InPd7Te2 (No. 139) was studied in r2SCAN, where its L* equals 82, its color coordinate a* equals 2, its yellowness (b*) equals 7 and its C*_ab equals 7.
Within r2SCAN, Pt3Mg2Ge (No. 194) is found to have a L* of 81, a color coordinate a* of -5, a yellowness (b*) of 13 and a C*_ab of 14.
LaNi3Al9 (R32) was studied in r2SCAN, where its L* equals 79, its color coordinate a* equals -2, its yellowness (b*) equals -1 and its C*_ab equals 2.
Within r2SCAN, ZnAu3Ca2Ge4 (No. 115) is found to have a L* of 73, a color coordinate a* of 3, a yellowness (b*) of -3 and a C*_ab of 4.